monoclinic YSc4AlN6 [Pm]
functional: AM05
remark: doubtful: the gap is so narrow that the bands may be crossed or inverted
calculated E_g^dir: 0.111 eV